Simulation summary

When ZnThN₂ (Pnma) is calculated with DFT (r2SCAN), the lattice thermal conductivity along the most conductive direction at 300 K (BTE, r2SCAN) is 7.66 W/m·K.

When beta-Li₂BeSiO₄ (temperature: 300) is calculated with DFT (r2SCAN), the lattice thermal conductivity along the most conductive direction at 300 K (BTE, r2SCAN) is 28.80 W/m·K, the isotopically pure average lattice thermal conductivity at 300 K (r2SCAN, BTE) is 27.57 W/m·K, the four-phonon scattering rate of heat-carrying phonons normalized to their total rate at 300 K (Boltzmann equation, r2SCAN functional) is 3.5 %, the phonon mean free path at 50% cumulative lattice thermal conductivity at 300 K (BTE, r2SCAN) is 82.4 nm, the lattice thermal conductivity along the a axis at 300 K from the Boltzmann transport equation with r2SCAN is 27.55 W/m·K and the κ_lat,b (300 K, BTE, r2SCAN) is 25.16 W/m·K.

We ran DFT (r2SCAN) on LiLaAlSbO₆ (P312) (temperature: 300, grain: 20) and found that its lattice thermal conductivity along the most conductive direction at 300 K (BTE, r2SCAN) is 4.46 W/m·K, its isotopically pure average lattice thermal conductivity at 300 K (r2SCAN, BTE) is 4.09 W/m·K, its four-phonon scattering rate of heat-carrying phonons normalized to their total rate at 300 K (Boltzmann equation, r2SCAN functional) is 9.3 %, its phonon mean free path at 50% cumulative lattice thermal conductivity at 300 K (BTE, r2SCAN) is 11.9 nm, its lattice thermal conductivity along the a axis at 300 K from the Boltzmann transport equation with r2SCAN is 3.88 W/m·K and its κ_lat,b (300 K, BTE, r2SCAN) is 3.88 W/m·K.

Experiment gives ZnO (P63mc) a thermal conductivity of 60 W/(m K) (wurtzite, in the basal plane). We ran DFT (r2SCAN) on ZnO (temperature: 300) and found that its lattice thermal conductivity along the most conductive direction at 300 K (BTE, r2SCAN) is 53.11 W/m·K, its isotopically pure average lattice thermal conductivity at 300 K (r2SCAN, BTE) is 53.21 W/m·K, its four-phonon scattering rate of heat-carrying phonons normalized to their total rate at 300 K (Boltzmann equation, r2SCAN functional) is 14.4 %, its phonon mean free path at 50% cumulative lattice thermal conductivity at 300 K (BTE, r2SCAN) is 121.2 nm, its lattice thermal conductivity along the a axis at 300 K from the Boltzmann transport equation with r2SCAN is 45.52 W/m·K and its κ_lat,b (300 K, BTE, r2SCAN) is 45.52 W/m·K.

We ran r2SCAN+rVV10 on KNaAl₂Bi₂Sb₆ (Pmn2₁) (temperature: 300) and found that its lattice thermal conductivity along the most conductive direction at 300 K (BTE, r2SCAN) is 1.72 W/m·K, its isotopically pure average lattice thermal conductivity at 300 K (r2SCAN, BTE) is 0.90 W/m·K, its four-phonon scattering rate of heat-carrying phonons normalized to their total rate at 300 K (Boltzmann equation, r2SCAN functional) is 16.6 %, its phonon mean free path at 50% cumulative lattice thermal conductivity at 300 K (BTE, r2SCAN) is 11.7 nm, its lattice thermal conductivity along the a axis at 300 K from the Boltzmann transport equation with r2SCAN is 1.72 W/m·K and its κ_lat,b (300 K, BTE, r2SCAN) is 0.46 W/m·K.

We ran DFT (r2SCAN) on YAl(BO₃)₂ (R3̄) (temperature: 300) and found that its lattice thermal conductivity along the most conductive direction at 300 K (BTE, r2SCAN) is 12.52 W/m·K, its isotopically pure average lattice thermal conductivity at 300 K (r2SCAN, BTE) is 11.72 W/m·K, its four-phonon scattering rate of heat-carrying phonons normalized to their total rate at 300 K (Boltzmann equation, r2SCAN functional) is 3.5 %, its phonon mean free path at 50% cumulative lattice thermal conductivity at 300 K (BTE, r2SCAN) is 49.8 nm, its lattice thermal conductivity along the a axis at 300 K from the Boltzmann transport equation with r2SCAN is 12.52 W/m·K and its κ_lat,b (300 K, BTE, r2SCAN) is 12.52 W/m·K.

We ran DFT (r2SCAN) on chalcopyrite CuAlS₂ (temperature: 300) and found that its lattice thermal conductivity along the most conductive direction at 300 K (BTE, r2SCAN) is 7.05 W/m·K, its isotopically pure average lattice thermal conductivity at 300 K (r2SCAN, BTE) is 7.01 W/m·K, its four-phonon scattering rate of heat-carrying phonons normalized to their total rate at 300 K (Boltzmann equation, r2SCAN functional) is 14.8 %, its phonon mean free path at 50% cumulative lattice thermal conductivity at 300 K (BTE, r2SCAN) is 313.5 nm, its lattice thermal conductivity along the a axis at 300 K from the Boltzmann transport equation with r2SCAN is 7.05 W/m·K and its κ_lat,b (300 K, BTE, r2SCAN) is 7.05 W/m·K.

When GaTaO₄ (Pnc2) is calculated with DFT (r2SCAN), the lattice thermal conductivity along the most conductive direction at 300 K (BTE, r2SCAN) is 7.59 W/m·K.

When Sr₂Th₂As₃P (R3̄m) (temperature: 300, grain: 50) is calculated with r2SCAN+rVV10, the lattice thermal conductivity along the most conductive direction at 300 K (BTE, r2SCAN) is 5.93 W/m·K, the isotopically pure average lattice thermal conductivity at 300 K (r2SCAN, BTE) is 5.47 W/m·K, the four-phonon scattering rate of heat-carrying phonons normalized to their total rate at 300 K (Boltzmann equation, r2SCAN functional) is 5.1 %, the phonon mean free path at 50% cumulative lattice thermal conductivity at 300 K (BTE, r2SCAN) is 69.4 nm, the lattice thermal conductivity along the a axis at 300 K from the Boltzmann transport equation with r2SCAN is 5.22 W/m·K and the κ_lat,b (300 K, BTE, r2SCAN) is 5.22 W/m·K.

When chalcopyrite BeSiN2 (I-42d) (temperature: 300) is calculated with DFT (r2SCAN), the lattice thermal conductivity along the most conductive direction at 300 K (BTE, r2SCAN) is 204.60 W/m·K, the isotopically pure average lattice thermal conductivity at 300 K (r2SCAN, BTE) is 187.08 W/m·K, the four-phonon scattering rate of heat-carrying phonons normalized to their total rate at 300 K (Boltzmann equation, r2SCAN functional) is 2.2 %, the phonon mean free path at 50% cumulative lattice thermal conductivity at 300 K (BTE, r2SCAN) is 178.8 nm, the lattice thermal conductivity along the a axis at 300 K from the Boltzmann transport equation with r2SCAN is 166.25 W/m·K and the κ_lat,b (300 K, BTE, r2SCAN) is 166.25 W/m·K.

In the lab, PbTiO3 (P4mm) shows a thermal conductivity of 2 W/(m K) (single crystal). We ran DFT (r2SCAN) on tetragonal PbTiO3 (P4mm) (temperature: 300) and found that its lattice thermal conductivity along the most conductive direction at 300 K (BTE, r2SCAN) is 6.63 W/m·K, its isotopically pure average lattice thermal conductivity at 300 K (r2SCAN, BTE) is 5.75 W/m·K, its four-phonon scattering rate of heat-carrying phonons normalized to their total rate at 300 K (Boltzmann equation, r2SCAN functional) is 15.6 %, its phonon mean free path at 50% cumulative lattice thermal conductivity at 300 K (BTE, r2SCAN) is 25.8 nm, its lattice thermal conductivity along the a axis at 300 K from the Boltzmann transport equation with r2SCAN is 6.63 W/m·K and its κ_lat,b (300 K, BTE, r2SCAN) is 6.63 W/m·K.

When calcite-type AlBO₃ (R3̄c) (temperature: 300) is calculated with DFT (r2SCAN), the lattice thermal conductivity along the most conductive direction at 300 K (BTE, r2SCAN) is 45.20 W/m·K, the isotopically pure average lattice thermal conductivity at 300 K (r2SCAN, BTE) is 44.93 W/m·K, the four-phonon scattering rate of heat-carrying phonons normalized to their total rate at 300 K (Boltzmann equation, r2SCAN functional) is 3.3 %, the phonon mean free path at 50% cumulative lattice thermal conductivity at 300 K (BTE, r2SCAN) is 36.5 nm, the lattice thermal conductivity along the a axis at 300 K from the Boltzmann transport equation with r2SCAN is 45.20 W/m·K and the κ_lat,b (300 K, BTE, r2SCAN) is 45.20 W/m·K.

We ran r2SCAN+rVV10 on Te₂Se (C2) (temperature: 300) and found that its lattice thermal conductivity along the most conductive direction at 300 K (BTE, r2SCAN) is 2.84 W/m·K, its isotopically pure average lattice thermal conductivity at 300 K (r2SCAN, BTE) is 1.78 W/m·K, its four-phonon scattering rate of heat-carrying phonons normalized to their total rate at 300 K (Boltzmann equation, r2SCAN functional) is 8.2 %, its phonon mean free path at 50% cumulative lattice thermal conductivity at 300 K (BTE, r2SCAN) is 20.7 nm, its lattice thermal conductivity along the a axis at 300 K from the Boltzmann transport equation with r2SCAN is 1.47 W/m·K and its κ_lat,b (300 K, BTE, r2SCAN) is 0.98 W/m·K.

When CaSn₂O₅ (Cmcm) is calculated with DFT (r2SCAN), the lattice thermal conductivity along the most conductive direction at 300 K (BTE, r2SCAN) is 5.27 W/m·K.

We ran DFT (r2SCAN) on Al₃SiP₂ON₇ (Pm) (temperature: 300, grain: 20) and found that its lattice thermal conductivity along the most conductive direction at 300 K (BTE, r2SCAN) is 134.01 W/m·K, its isotopically pure average lattice thermal conductivity at 300 K (r2SCAN, BTE) is 79.46 W/m·K, its four-phonon scattering rate of heat-carrying phonons normalized to their total rate at 300 K (Boltzmann equation, r2SCAN functional) is 2.9 %, its phonon mean free path at 50% cumulative lattice thermal conductivity at 300 K (BTE, r2SCAN) is 134.8 nm, its lattice thermal conductivity along the a axis at 300 K from the Boltzmann transport equation with r2SCAN is 49.81 W/m·K and its κ_lat,b (300 K, BTE, r2SCAN) is 134.01 W/m·K.

When LaNdRhIrO₆ (P2₁) is calculated with DFT (r2SCAN), the lattice thermal conductivity along the most conductive direction at 300 K (BTE, r2SCAN) is 6.38 W/m·K.